Relaxed structures from a DFT study of the reaction O-H* + ZrCp(NMe2)3 → O-Zr(NMe2)3* + CpH (first ligand exchange) on α-cristobalite SiO2(101) with 4.9 single silanols per nm²

They can include metastable forms, forms that only their symmetry keeps from distorting, and reference structures, such as a clean host or a free molecule. Many lattices were held, and may come from another functional. Learned potentials proposed many of the starting structures, and made any amorphous part.

A slab (11 C, 39 H, 3 N, 64 O, 32 Si and 1 Zr atoms), relaxed in r2SCAN+rVV10 with the first 40 atoms held:
150
Lattice="12.8567 0 0 -2.0524 12.6918 0 0 0 27.5" pbc="T T F"
H 7.08 2.814 6
H 3.353 5.987 6
H -0.375 9.16 6
H 8.755 12.333 6
H 1.73 0.184 6.474
H 10.859 3.357 6.474
H 7.132 6.53 6.474
H 3.405 9.703 6.474
O 5.86 1.102 7.332
O 2.133 4.275 7.332
O 11.262 7.448 7.332
O 7.535 10.621 7.332
Si 6.589 2.542 7.355
Si 2.862 5.715 7.355
Si -0.866 8.888 7.355
Si 8.264 12.061 7.355
Si 2.254 0.294 7.843
O 9.266 0.518 7.774
Si 11.383 3.467 7.843
O 5.539 3.691 7.774
Si 7.656 6.64 7.843
O 1.812 6.864 7.774
Si 3.929 9.813 7.843
O 10.942 10.037 7.774
O 0 2.816 7.898
O 9.129 5.989 7.898
O 5.402 9.162 7.898
O 1.675 12.335 7.898
Si 5.232 0.017 8.345
O 2.383 1.84 8.29
Si 1.505 3.19 8.345
O 11.512 5.013 8.29
Si 10.634 6.363 8.345
O 7.785 8.186 8.29
Si 6.907 9.536 8.345
O 4.058 11.358 8.29
O 7.806 2.577 8.414
O 4.078 5.75 8.414
O 0.351 8.923 8.414
O 9.48 12.096 8.414
Si 5.382 4.896 8.845
Si 1.653 8.065 8.845
Si 9.101 1.717 8.852
O 10.407 2.67 8.868
O 6.681 5.853 8.865
O 2.952 9.024 8.865
Si 10.78 11.239 8.858
O -0.773 12.193 8.866
O 5.211 0.66 9.833
O 1.534 3.807 9.84
O 10.655 6.983 9.835
O 6.955 10.179 9.82
O 8.851 1.136 10.337
O 5.213 4.321 10.344
O 1.475 7.452 10.327
O 10.593 10.67 10.36
O 0.046 2.143 11.211
O 5.455 8.523 11.2
Si 6.262 9.927 11.245
Si 4.574 0.423 11.296
Si 0.828 3.557 11.271
O 9.192 5.31 11.25
Si 9.986 6.724 11.277
O 1.708 11.716 11.283
O -0.163 4.791 11.59
O 8.972 7.939 11.609
O 5.244 11.136 11.558
O 3.587 1.64 11.703
Si 9.377 1.308 11.86
Si 5.689 4.566 11.87
Si 1.948 7.693 11.854
Si 11.055 10.874 11.902
O 10.843 0.665 11.998
O 3.418 7.081 12.136
O 7.131 3.911 12.166
O 5.831 6.133 12.232
O 2.065 9.265 12.181
O -0.335 10.248 12.156
O 9.502 2.87 12.256
O -1.69 12.433 12.305
O 5.76 0.415 12.395
Si 12.359 1.116 12.36
O 1.964 3.568 12.436
Si 8.693 4.258 12.388
O 11.132 6.725 12.42
Si 4.962 7.488 12.351
O 7.403 9.921 12.392
Si 1.215 10.624 12.384
Si 8.734 9.069 12.746
Si 5.02 12.227 12.734
O 8.345 0.528 12.84
Si 3.346 2.822 12.778
O 4.58 3.858 12.806
Si -0.369 5.904 12.755
O 0.886 6.93 12.802
O 9.997 10.075 12.838
O 12.454 1.877 13.761
O 5.19 8.182 13.813
O 8.936 4.923 13.857
O 1.455 11.201 13.882
H 6.102 8.147 14.141
O 4.679 11.455 14.128
H 9.825 4.809 14.222
O -0.632 5.224 14.198
O 8.38 8.353 14.169
H 4.991 10.545 14.217
H 2.378 11.312 14.152
O 3.192 2.231 14.313
H 8.783 7.494 14.342
H 6.531 1.982 14.495
H 0.155 1.635 14.562
H 4.079 1.883 14.644
H 0.092 4.74 14.642
H 2.073 6.268 14.84
H 3.312 5.007 14.886
H -1.65 12.064 15.149
C 5.894 2.1 15.363
H 0.051 12.462 15.398
C 2.583 5.55 15.495
H 5.922 4.303 15.662
H 5.304 0.013 15.846
C -0.942 12.537 15.848
C 5.578 3.327 15.982
H 11.508 0.942 16.06
C 5.228 1.071 16.056
N 0.751 1.237 16.102
N 1.631 4.634 16.126
H 3.141 6.128 16.248
Zr 2.238 2.676 16.441
H 0.075 6.058 16.369
C 12.289 1.347 16.719
H -0.954 11.939 16.772
H 12.044 2.395 16.915
C 0.691 5.371 16.964
C 4.488 1.654 17.114
C 4.727 3.068 17.067
H 0.027 4.683 17.493
H 12.243 0.802 17.671
H 1.219 5.979 17.713
H 4.429 3.791 17.82
H 4.057 1.109 17.947
N 1.904 2.69 18.474
H 1.428 0.641 18.599
H 2.531 4.676 18.793
C 1.646 1.492 19.248
C 2.279 3.776 19.357
H 2.515 1.224 19.873
H 0.792 1.627 19.929
H 3.154 3.508 19.973
H 1.462 4.031 20.049

A slab (11 C, 39 H, 3 N, 64 O, 32 Si and 1 Zr atoms), relaxed in r2SCAN+rVV10 with the first 40 atoms held:
150
Lattice="12.8567 0 0 -2.0524 12.6918 0 0 0 27.5" pbc="T T F"
H 7.08 2.814 6
H 3.353 5.987 6
H -0.375 9.16 6
H 8.755 12.333 6
H 1.73 0.184 6.474
H 10.859 3.357 6.474
H 7.132 6.53 6.474
H 3.405 9.703 6.474
O 5.86 1.102 7.332
O 2.133 4.275 7.332
O 11.262 7.448 7.332
O 7.535 10.621 7.332
Si 6.589 2.542 7.355
Si 2.862 5.715 7.355
Si -0.866 8.888 7.355
Si 8.264 12.061 7.355
Si 2.254 0.294 7.843
O 9.266 0.518 7.774
Si 11.383 3.467 7.843
O 5.539 3.691 7.774
Si 7.656 6.64 7.843
O 1.812 6.864 7.774
Si 3.929 9.813 7.843
O 10.942 10.037 7.774
O 0 2.816 7.898
O 9.129 5.989 7.898
O 5.402 9.162 7.898
O 1.675 12.335 7.898
Si 5.232 0.017 8.345
O 2.383 1.84 8.29
Si 1.505 3.19 8.345
O 11.512 5.013 8.29
Si 10.634 6.363 8.345
O 7.785 8.186 8.29
Si 6.907 9.536 8.345
O 4.058 11.358 8.29
O 7.806 2.577 8.414
O 4.078 5.75 8.414
O 0.351 8.923 8.414
O 9.48 12.096 8.414
Si 9.1 1.717 8.85
Si 5.38 4.897 8.842
O 10.404 2.672 8.868
O 6.68 5.854 8.865
Si 1.648 8.059 8.858
O 2.952 9.018 8.868
Si 10.781 11.245 8.868
O -0.764 12.185 8.863
O 5.232 0.63 9.841
O 1.587 3.832 9.815
O 10.662 7.004 9.827
O 6.927 10.17 9.829
O 8.834 1.134 10.331
O 5.207 4.319 10.339
O 1.45 7.454 10.348
O 10.587 10.757 10.401
O 0.105 2.112 11.122
Si 0.86 3.534 11.222
O 9.152 5.377 11.229
O 5.388 8.558 11.231
Si 4.577 0.416 11.297
Si 9.995 6.762 11.27
Si 6.23 9.943 11.258
O 1.758 11.681 11.335
O -0.177 4.751 11.475
O 3.575 1.637 11.626
O 9.018 8.002 11.614
O 5.242 11.175 11.592
Si 9.381 1.351 11.841
Si 5.661 4.576 11.865
Si 1.87 7.64 11.901
O 10.845 0.727 11.982
Si 11.01 11 11.956
O 9.487 2.925 12.193
O 7.117 3.957 12.178
O 5.779 6.148 12.223
O 3.366 7.088 12.183
O -0.387 10.356 12.223
O 1.929 9.208 12.271
O 5.759 0.469 12.411
Si 12.337 1.266 12.395
O 1.996 3.587 12.385
Si 8.681 4.305 12.353
O 11.141 6.698 12.41
Si 4.909 7.5 12.368
O 7.369 9.917 12.407
Si 1.181 10.629 12.434
O -1.745 12.536 12.428
Si -0.412 5.769 12.71
Si 5.027 12.291 12.744
O 8.347 0.595 12.85
Si 3.347 2.777 12.754
O 4.583 3.833 12.807
O 0.853 6.79 12.841
Si 8.733 9.115 12.754
O 9.947 10.169 12.87
O 12.406 2.168 13.689
O 8.958 4.936 13.839
O 5.164 8.167 13.842
H -0.614 3.895 13.921
O 1.459 11.207 13.932
O -0.73 4.887 14.037
H 9.888 4.88 14.117
H 6.091 8.165 14.124
O 3.238 2.12 14.22
O 8.401 8.368 14.172
H 2.394 11.329 14.153
O 4.694 11.557 14.17
H 8.776 7.487 14.292
H 5.01 10.649 14.268
H 6.064 2.136 14.41
H 7.218 3.384 14.787
H 2.385 4.933 14.807
H 0.343 1.775 14.943
H -0.416 12.395 15.011
C 6.444 2.746 15.241
H 4.857 4.381 15.391
H 10.709 12.242 15.364
C -1.198 12.651 15.73
C 2.123 5.264 15.819
H 1.114 5.69 15.753
H 4.508 0.065 15.92
N 0.757 1.425 15.877
C 5.402 3.593 15.898
Zr 2.813 2.347 16.127
H 2.824 6.063 16.104
H 7.772 1.191 16.231
C 7.006 1.944 16.363
H 11.657 1.297 16.675
H -0.956 12.193 16.693
N 2.17 4.156 16.765
C -0.242 1.784 16.893
H -0.391 2.865 16.888
H 1.599 11.582 16.934
C 2.141 12.539 16.949
C 5.408 3.325 17.23
N 3.373 0.925 17.468
C 6.401 2.297 17.515
H 3.059 12.413 17.54
H 0.087 1.468 17.89
H 4.815 3.834 17.984
C 1.766 4.547 18.095
H 0.738 4.939 18.106
H 6.594 1.886 18.499
H 2.421 5.335 18.501
H 1.804 3.696 18.784
C 3.027 0.748 18.856
H 0.427 12.498 19.023
H 2.391 1.566 19.211
H 3.923 0.722 19.496

A slab (11 C, 39 H, 3 N, 64 O, 32 Si and 1 Zr atoms), relaxed in r2SCAN+rVV10 with the first 40 atoms held:
150
Lattice="12.8567 0 0 -2.0524 12.6918 0 0 0 27.5" pbc="T T F"
H 7.08 2.814 6
H 3.353 5.987 6
H -0.375 9.16 6
H 8.755 12.333 6
H 1.73 0.184 6.474
H 10.859 3.357 6.474
H 7.132 6.53 6.474
H 3.405 9.703 6.474
O 5.86 1.102 7.332
O 2.133 4.275 7.332
O 11.262 7.448 7.332
O 7.535 10.621 7.332
Si 6.589 2.542 7.355
Si 2.862 5.715 7.355
Si -0.866 8.888 7.355
Si 8.264 12.061 7.355
Si 2.254 0.295 7.843
O 9.267 0.518 7.773
Si 11.383 3.467 7.843
O 5.539 3.691 7.773
Si 7.656 6.64 7.843
O 1.812 6.864 7.773
Si 3.929 9.813 7.843
O 10.941 10.037 7.773
O 0 2.816 7.898
O 9.129 5.989 7.898
O 5.402 9.162 7.898
O 1.675 12.335 7.898
Si 5.232 0.017 8.345
O 2.383 1.84 8.29
Si 1.505 3.19 8.345
O 11.512 5.013 8.29
Si 10.634 6.363 8.345
O 7.785 8.186 8.29
Si 6.907 9.536 8.345
O 4.058 11.358 8.29
O 7.806 2.577 8.414
O 4.078 5.75 8.414
O 0.351 8.923 8.414
O 9.481 12.096 8.414
Si 9.111 1.721 8.847
Si 10.773 11.237 8.847
O 10.408 2.681 8.865
Si 5.379 4.892 8.855
O 6.681 5.848 8.865
Si 1.65 8.065 8.854
O 2.952 9.022 8.867
O -0.773 12.185 8.869
O 1.533 3.839 9.818
O 10.667 7.009 9.822
O 6.938 10.183 9.821
O 5.222 0.618 9.852
O 8.951 1.134 10.341
O 10.506 10.651 10.327
O 5.206 4.316 10.356
O 1.46 7.488 10.353
O 0.158 2.111 11.233
O 9.223 5.328 11.222
O 5.494 8.499 11.211
Si 4.612 0.397 11.334
Si 0.887 3.557 11.264
Si 10.005 6.744 11.263
Si 6.277 9.916 11.262
O 1.751 11.683 11.357
O -0.171 4.729 11.611
O 8.978 7.937 11.615
O 5.255 11.113 11.616
O 3.621 1.616 11.712
Si 11.049 10.81 11.84
Si 9.456 1.353 11.864
Si 5.702 4.532 11.886
Si 1.943 7.665 11.89
O -0.349 10.127 11.939
O 10.926 0.738 12.117
O 7.171 3.907 12.13
O 3.428 7.075 12.106
O 9.568 2.921 12.233
O -1.628 12.363 12.246
O 5.825 6.1 12.252
O 2.026 9.222 12.318
O 5.806 0.396 12.428
Si 12.485 1.072 12.369
O 2.056 3.62 12.374
Si 8.719 4.285 12.364
O 11.17 6.752 12.388
Si 4.972 7.467 12.355
O 7.439 9.931 12.387
Si 1.145 10.575 12.364
Si -0.379 5.869 12.746
O 8.398 0.583 12.803
Si 3.375 2.79 12.81
O 0.91 6.843 12.829
Si 8.747 9.06 12.76
O 10.029 10.048 12.842
Si 5.1 12.251 12.758
O 4.661 3.77 12.858
O -0.127 1.738 13.834
O 8.947 4.962 13.831
O 5.161 8.17 13.811
O 1.18 11.253 13.842
H 0.783 1.714 14.169
H 9.855 4.914 14.169
O -0.746 5.172 14.174
H 6.057 8.186 14.177
O 8.398 8.351 14.183
O 4.98 11.572 14.227
O 2.976 2.21 14.268
H 8.733 7.459 14.331
H -0.315 4.337 14.386
H 4.91 10.616 14.388
H 0.892 10.716 14.586
H 8.193 11.871 14.57
H 10.106 1.62 14.69
H 6.457 2.01 14.74
H 3.656 1.826 14.846
H 4.665 0.009 14.978
H 3.389 8.827 15.582
C 7.911 11.876 15.637
C 6.068 1.606 15.667
C 9.687 1.556 15.706
H 2.784 10.487 15.701
C 5.102 0.575 15.791
H 8.968 2.369 15.828
H 7.437 10.904 15.846
N 9.068 0.28 15.949
C 3.342 9.714 16.236
H 8.839 11.915 16.231
H 10.531 1.74 16.394
H 5.561 8.274 16.553
N 4.663 10.196 16.594
Zr 5.245 12.249 16.704
C 6.452 1.999 16.97
H 2.753 9.422 17.125
C 4.903 0.329 17.175
H 7.175 2.763 17.219
C 5.414 9.132 17.231
H 6.395 9.487 17.556
H 2.188 12.278 17.601
C 5.736 1.211 17.898
H 4.895 8.736 18.122
H 9.881 0.373 18.384
N 6.042 11.992 18.598
H 5.823 1.264 18.974
H 4.339 10.924 19.217
C 7.209 12.626 19.168
C 5.236 11.391 19.639
H 7.823 11.902 19.73
H 8.992 0.736 19.88
H 5.792 10.609 20.181
H 4.911 12.132 20.392

A slab (11 C, 39 H, 3 N, 64 O, 32 Si and 1 Zr atoms), relaxed in r2SCAN+rVV10 with the first 40 atoms held:
150
Lattice="12.8567 0 0 -2.0524 12.6918 0 0 0 27.5" pbc="T T F"
H 7.08 2.814 6
H 3.353 5.987 6
H -0.375 9.16 6
H 8.755 12.333 6
H 1.73 0.184 6.474
H 10.859 3.357 6.474
H 7.132 6.53 6.474
H 3.405 9.703 6.474
O 5.86 1.102 7.332
O 2.133 4.275 7.332
O 11.262 7.448 7.332
O 7.535 10.621 7.332
Si 6.589 2.542 7.355
Si 2.862 5.715 7.355
Si -0.866 8.888 7.355
Si 8.264 12.061 7.355
Si 2.254 0.295 7.843
O 9.267 0.518 7.773
Si 11.383 3.467 7.843
O 5.539 3.691 7.773
Si 7.656 6.64 7.843
O 1.812 6.864 7.773
Si 3.929 9.813 7.843
O 10.941 10.037 7.773
O 0 2.816 7.898
O 9.129 5.989 7.898
O 5.402 9.162 7.898
O 1.675 12.335 7.898
Si 5.232 0.017 8.345
O 2.383 1.84 8.29
Si 1.505 3.19 8.345
O 11.512 5.013 8.29
Si 10.634 6.363 8.345
O 7.785 8.186 8.29
Si 6.907 9.536 8.345
O 4.058 11.358 8.29
O 7.806 2.577 8.414
O 4.078 5.75 8.414
O 0.351 8.923 8.414
O 9.481 12.096 8.414
Si 9.106 1.72 8.849
O 10.406 2.678 8.867
Si 5.376 4.889 8.858
O 6.681 5.845 8.868
Si 1.651 8.073 8.867
O 2.965 9.011 8.862
Si 10.776 11.236 8.851
O -0.778 12.192 8.866
O 5.308 0.662 9.812
O 1.523 3.81 9.837
O 10.652 6.99 9.831
O 6.92 10.176 9.826
O 8.92 1.136 10.348
O 10.525 10.652 10.335
O 5.174 4.319 10.361
O 1.454 7.589 10.4
O 1.763 11.621 11.098
Si 4.565 0.352 11.21
O 9.152 5.336 11.229
O 5.505 8.454 11.225
O -0.003 2.186 11.25
Si 0.853 3.565 11.281
Si 9.962 6.743 11.261
Si 6.251 9.895 11.258
O 3.545 1.577 11.473
O -0.111 4.818 11.62
O 8.949 7.956 11.592
O 5.197 11.067 11.617
Si 9.364 1.351 11.888
Si 5.587 4.483 11.919
Si 11.05 10.858 11.855
Si 1.876 7.834 11.954
O -0.338 10.251 12.025
O 10.825 0.754 12.199
O 7.083 3.932 12.19
O 3.347 7.204 12.21
O -1.714 12.429 12.223
O 9.45 2.918 12.271
O 5.646 6.044 12.342
O 5.722 0.396 12.358
Si 12.385 1.117 12.385
O 1.999 3.499 12.422
Si 8.635 4.309 12.379
O 11.104 6.74 12.406
Si 4.913 7.478 12.387
O 1.989 9.368 12.431
O 7.409 9.951 12.388
Si 1.163 10.796 12.404
Si 3.312 2.585 12.72
Si 8.734 9.087 12.733
Si 4.985 12.239 12.711
O 8.299 0.548 12.815
O 4.567 3.621 12.839
Si -0.391 5.936 12.758
O 10.006 10.075 12.831
O 0.826 6.99 12.866
O 1.297 11.713 13.675
O 8.896 4.999 13.838
O 5.225 8.221 13.821
H 3.143 0.695 13.913
O -0.196 1.766 13.859
O 3.04 1.692 14.046
H 9.821 4.994 14.129
H 6.169 8.217 14.054
H 4.774 10.515 14.078
H 0.726 1.692 14.154
O -0.725 5.197 14.177
O 8.352 8.366 14.151
O 4.77 11.482 14.171
H 6.297 2.012 14.27
H -0.345 4.32 14.309
H 8.727 7.492 14.317
H 8.67 2.354 14.733
H 2.314 11.433 15.005
C 6.178 1.783 15.336
H 3.343 9.299 15.297
H 5.306 1.098 15.401
H 7.445 11.228 15.422
H 1.584 9.309 15.481
C 8.537 2.031 15.772
N 7.374 1.191 15.91
H 5.866 2.703 15.853
H 5.696 9.225 15.873
C 2.524 9.663 15.92
N 2.53 11.14 15.993
H 9.437 1.496 16.078
H 0.428 11.27 16.139
C 6.909 11.039 16.343
H 8.445 2.943 16.383
C 5.981 10.001 16.568
Zr 4.607 12.149 16.626
C 1.31 11.585 16.706
H 1.31 12.672 16.793
H 2.629 9.236 16.921
C 6.973 11.824 17.52
H 9.638 0.009 17.67
H 1.275 11.151 17.705
C 5.478 10.137 17.888
H 6.301 2.309 17.957
N 5.723 0.31 18.266
H 4.759 9.482 18.362
C 6.099 11.26 18.477
C 5.816 1.686 18.708
H 4.821 2.11 18.921
H 3.076 11.132 19.043
C 3.116 12.189 19.325
H 5.922 11.638 19.474
H 6.402 1.767 19.64
H 2.09 12.498 19.581
H 3.713 12.262 20.252

A slab (11 C, 39 H, 3 N, 64 O, 32 Si and 1 Zr atoms), relaxed in r2SCAN+rVV10 with the first 40 atoms held:
150
Lattice="12.8567 0 0 -2.0524 12.6918 0 0 0 27.5" pbc="T T F"
H 7.08 2.814 6
H 3.353 5.987 6
H -0.375 9.16 6
H 8.755 12.333 6
H 1.73 0.184 6.474
H 10.859 3.357 6.474
H 7.132 6.53 6.474
H 3.405 9.703 6.474
O 5.86 1.102 7.332
O 2.133 4.275 7.332
O 11.262 7.448 7.332
O 7.535 10.621 7.332
Si 6.589 2.542 7.355
Si 2.862 5.715 7.355
Si -0.866 8.888 7.355
Si 8.264 12.061 7.355
Si 2.254 0.295 7.843
O 9.267 0.518 7.773
Si 11.383 3.467 7.843
O 5.539 3.691 7.773
Si 7.656 6.64 7.843
O 1.812 6.864 7.773
Si 3.929 9.813 7.843
O 10.941 10.037 7.773
O 0 2.816 7.898
O 9.129 5.989 7.898
O 5.402 9.162 7.898
O 1.675 12.335 7.898
Si 5.232 0.017 8.345
O 2.383 1.84 8.29
Si 1.505 3.19 8.345
O 11.512 5.013 8.29
Si 10.634 6.363 8.345
O 7.785 8.186 8.29
Si 6.907 9.536 8.345
O 4.058 11.358 8.29
O 7.806 2.577 8.414
O 4.078 5.75 8.414
O 0.351 8.923 8.414
O 9.481 12.096 8.414
Si 1.645 8.064 8.848
Si 9.102 1.716 8.859
O 10.407 2.672 8.867
Si 5.378 4.898 8.861
O 6.687 5.843 8.866
O 2.954 9.013 8.868
Si 10.785 11.24 8.853
O -0.775 12.201 8.864
O 5.264 0.67 9.814
O 1.527 3.815 9.833
O 10.651 6.999 9.826
O 6.964 10.15 9.83
O 1.375 7.485 10.331
O 8.895 1.147 10.36
O 5.17 4.402 10.389
O 10.636 10.675 10.362
O -0.006 2.187 11.231
O 1.743 11.687 11.21
Si 4.599 0.407 11.254
Si 0.831 3.576 11.261
O 9.197 5.331 11.251
Si 9.972 6.758 11.263
O 5.44 8.54 11.254
Si 6.256 9.946 11.263
O 5.269 11.192 11.507
O 3.571 1.622 11.565
O -0.166 4.802 11.587
O 8.95 7.964 11.587
Si 9.306 1.332 11.916
Si 5.598 4.612 11.94
Si 1.887 7.685 11.852
Si 11.074 10.911 11.905
O 3.354 7.044 11.999
O 10.798 0.761 12.187
O 7.074 4.007 12.186
O 2.032 9.247 12.23
O -0.309 10.343 12.234
O 9.401 2.904 12.307
O -1.712 12.484 12.279
O 5.739 0.42 12.388
Si 12.343 1.155 12.379
O 1.97 3.543 12.414
Si 8.635 4.322 12.395
O 5.692 6.158 12.417
O 11.13 6.779 12.393
Si 4.845 7.543 12.393
O 7.408 9.925 12.408
Si 1.266 10.661 12.381
Si 3.327 2.714 12.732
Si -0.407 5.914 12.742
Si 8.756 9.09 12.742
O 0.858 6.914 12.842
O 9.996 10.128 12.819
Si 4.966 12.163 12.795
O 8.287 0.528 12.878
O 4.551 3.767 12.85
O -0.287 1.857 13.845
O 4.919 8.274 13.838
O 1.639 11.336 13.822
O 8.876 5.015 13.858
H 4.78 9.242 13.877
H 2.603 11.308 14.019
H 3.252 0.981 14.127
O 3.056 1.929 14.143
H 9.805 5.113 14.12
O -0.755 5.162 14.15
O 4.643 11.309 14.084
H 0.629 1.835 14.16
H -0.467 4.243 14.226
H 8.389 7.449 14.205
O 8.642 8.38 14.2
H 6.721 2.506 14.285
H 9.152 2.074 14.846
H 7.715 12.358 14.844
H 8.288 10.696 15.077
H 5.812 11.108 15.223
C 6.592 2.668 15.363
H 5.548 2.478 15.61
H 6.815 3.726 15.563
C 7.806 11.546 15.566
H 4.702 0.357 15.692
C 8.876 2.132 15.905
H 6.938 9.096 16
N 7.472 1.799 16.118
N 6.465 11.159 16.057
H 9.106 3.145 16.265
H 3.387 10.558 16.284
H 8.437 11.862 16.403
H 9.54 1.441 16.451
C 4.995 0.005 16.669
C 6.518 9.829 16.694
H 5.514 9.51 16.978
C 3.347 11.383 16.983
Zr 7.474 0.138 17.245
H 7.151 9.869 17.586
C 5.119 0.795 17.835
H 4.907 1.853 17.912
C 3.708 11.354 18.353
H 9.303 2.422 18.545
N 8.775 0.402 18.818
H 4.053 10.485 18.9
C 3.536 12.654 18.883
C 9.453 1.606 19.254
H 10.536 1.442 19.36
H 6.314 11.14 19.504
C 6.848 12.045 19.812
H 5.789 0.267 19.901
H 7.901 11.763 19.964
H 9.077 1.94 20.234
H 6.446 12.355 20.791

A slab (11 C, 39 H, 3 N, 64 O, 32 Si and 1 Zr atoms), relaxed in r2SCAN+rVV10 with the first 40 atoms held:
150
Lattice="12.8567 0 0 -2.0524 12.6918 0 0 0 27.5" pbc="T T F"
H 7.08 2.814 6
H 3.353 5.987 6
H -0.375 9.16 6
H 8.755 12.333 6
H 1.73 0.184 6.474
H 10.859 3.357 6.474
H 7.132 6.53 6.474
H 3.405 9.703 6.474
O 5.86 1.102 7.332
O 2.133 4.275 7.332
O 11.262 7.448 7.332
O 7.535 10.621 7.332
Si 6.589 2.542 7.355
Si 2.862 5.715 7.355
Si -0.866 8.888 7.355
Si 8.264 12.061 7.355
Si 2.254 0.294 7.843
O 9.266 0.518 7.774
Si 11.383 3.467 7.843
O 5.539 3.691 7.774
Si 7.656 6.64 7.843
O 1.812 6.864 7.774
Si 3.929 9.813 7.843
O 10.942 10.037 7.774
O 0 2.816 7.898
O 9.129 5.989 7.898
O 5.402 9.162 7.898
O 1.675 12.335 7.898
Si 5.232 0.017 8.345
O 2.383 1.84 8.29
Si 1.505 3.19 8.345
O 11.512 5.013 8.29
Si 10.634 6.363 8.345
O 7.785 8.186 8.29
Si 6.907 9.536 8.345
O 4.058 11.358 8.29
O 7.806 2.577 8.414
O 4.078 5.75 8.414
O 0.351 8.923 8.414
O 9.48 12.096 8.414
Si 9.106 1.72 8.853
O 10.409 2.675 8.867
Si 5.378 4.892 8.856
O 6.682 5.847 8.866
Si 1.652 8.072 8.852
O 2.959 9.019 8.865
Si 10.776 11.236 8.85
O -0.775 12.189 8.868
O 5.267 0.611 9.844
O 1.497 3.819 9.835
O 10.679 7.006 9.82
O 6.944 10.175 9.823
O 10.541 10.64 10.334
O 8.911 1.151 10.35
O 5.183 4.332 10.361
O 1.456 7.544 10.366
O 9.237 5.287 11.191
Si 10.01 6.71 11.249
O 5.515 8.481 11.229
Si 4.616 0.354 11.297
O 0.142 2.094 11.284
Si 0.877 3.538 11.3
Si 6.282 9.91 11.264
O 1.752 11.643 11.291
O 3.612 1.582 11.604
O 8.959 7.89 11.585
O 5.258 11.105 11.608
O -0.177 4.703 11.688
Si 9.408 1.338 11.881
Si 5.669 4.516 11.898
Si 1.936 7.723 11.901
Si 11.054 10.801 11.859
O -0.334 10.16 12.033
O 10.873 0.699 12.087
O 7.152 3.917 12.109
O 3.413 7.111 12.11
O 9.532 2.9 12.284
Si 8.701 4.278 12.349
O 5.774 6.078 12.311
O -1.683 12.351 12.282
O 5.775 0.36 12.427
Si 12.416 1.055 12.391
O 2.068 3.576 12.392
O 11.163 6.725 12.38
Si 4.957 7.469 12.372
O 2.023 9.257 12.41
O 7.449 9.911 12.386
Si 1.168 10.641 12.433
Si 8.746 9.013 12.731
O 8.357 0.569 12.831
Si 3.379 2.696 12.756
Si -0.364 5.883 12.781
O 0.908 6.876 12.813
O 10.036 9.986 12.83
Si 5.069 12.221 12.777
O 4.642 3.707 12.85
O 8.917 5.017 13.795
O 5.136 8.187 13.831
O 1.245 11.429 13.829
O 12.554 1.681 13.88
O 8.411 8.261 14.143
H 3.241 0.998 14.186
H 0.572 1.983 14.155
O 3.062 1.95 14.166
H 9.797 4.905 14.182
O -0.612 5.2 14.235
H 8.634 7.318 14.172
H 6.043 8.215 14.168
H -0.847 8.893 14.213
H 4.792 10.538 14.195
O 4.964 11.488 14.218
H 1.238 11.07 14.801
H -0.388 5.743 15.002
H -1.431 11.267 15.106
H 1.48 7.978 15.195
C -0.713 8.376 15.154
H 9.698 11.087 15.467
C 0.516 7.889 15.674
C 10.639 11.53 15.83
H 10.535 12.623 15.789
H 4.143 0.204 16.023
H 10.069 8.287 15.954
H 3.428 10.976 16.024
C 11.115 8.039 16.068
H 2.416 0.135 16.442
H 2.764 9.376 16.407
N 1.347 10.953 16.419
C 2.7 10.44 16.647
C 1.345 12.398 16.66
C 0.247 7.259 16.91
C -1.147 7.362 17.158
Zr -0.298 9.785 17.191
N 10.986 11.075 17.166
H 0.982 6.807 17.563
H 3.015 10.566 17.696
H 1.607 12.651 17.699
H 9.001 10.987 17.887
H 11.189 6.993 18.032
C 9.98 11.422 18.143
H 9.844 12.512 18.201
H 0.157 11.583 19.04
H 10.267 11.057 19.132
N 0.046 9.473 19.181
H -0.015 7.445 19.705
C 0.298 10.777 19.776
C 0.169 8.42 20.158
H 1.323 10.864 20.166
H 1.174 8.402 20.609
H -0.398 10.984 20.604
H -0.55 8.554 20.981
